Simulation summary

orthorhombic antimony trisulfide, Al interstitial defect (Al_i) / HSE06 (remark: this charge state isn't settled) / Al–S nearest-neighbour bond length for charge +3 2.22 Å / Al–S nearest-neighbour bond length for charge +1 2.23 Å